Simulation summary

Ti(OiPr)4 adsorbed on bare Pt(111), non-dissociative adsorption, θ = 0.60 nm⁻² by vdW-DF2 (remark: the same calculation in r2SCAN+rVV10 missed its lab check) => E_ad (negative values indicate attraction to the surface) -1.12 eV